Calculated properties

[r²SCAN] m-hafnia, interstitial Mo, total magnetic moment 1 μB for q = +1 and 0 μB for q = 0 (remark: the spin is unsure; such energies were too low in their lab check): vertical emission energy if radiative (electron capture at charge +1) = 0.25 eV, vertical photoionization energy (electron release from charge 0) = 1.80 eV